Y2Pt7Ga12 in P-6 by DFT (r2SCAN) -> formation energy per atom -0.78 eV atom⁻¹
GeSe2 in Fdd2, Bi_Ge center by the study of a defect (r2SCAN+rVV10, against HSE06's band edges, with one trapped carrier's self-interaction removed) -> formation energy of the defect with the Fermi level at mid-gap, under growth conditions that favour it 0.91 eV
intermetallic SrYPd2 in Amm2 by DFT (r2SCAN) -> formation energy per atom -0.70 eV atom⁻¹
intermetallic Hf5CuPb3 in P6_3/mcm, (0001) surface plane by DFT (r2SCAN) -> γ_surf 1.44 J/m²